crystal	symmetry	method	remark	result	observed
VTaC2	P4mm, #99	PBEsol	-	lowest optical phonon at the zone centre (negative if imaginary) 82.60 cm⁻¹	-
CsY2TlTe4	P-6m2, #187	HSE06	-	lowest optical phonon at the zone centre (negative if imaginary) 28.84 cm⁻¹	-
Ca3P2O8	C2/m	PBEsol	doubtful: it relaxed to a cell whose proportions differ from the given one's by over 8%	lowest optical phonon at the zone centre (negative if imaginary) -67.46 cm⁻¹; mean electronic relative permittivity 3.290; long-wavelength refractive index (mean over directions) 1.814	Ca3P2O8 (phase not stated): refractive index 1.629 (at 589 nm)
InSeI	C2/m, #12	SevenNet-l3i5+D3(BJ) (machine-learned potential)	doubtful: it relaxed to a cell whose proportions differ from the given one's by over 8%	lowest optical phonon at the zone centre (negative if imaginary) 28.97 cm⁻¹	-